At the LAK level, NiPtAuZn (space group P4/mmm) (no spin) shows a calculated band gap Eg of 0.00 eV.